Crystal & Space group & Functional & net spin moment [Bohr magnetons per atom] \\
\hline
VMn2F6 & P42/mnm & r2SCAN+U & 0.00 \\
U3LiO8 & Amm2 & r2SCAN+U & 0.00 \\
NH4NiPO4·H2O & Pmn21 & r2SCAN+U+rVV10 & 0.00 \\
SrRhF6 & P-1 & DFT (r2SCAN) & 0.12 \\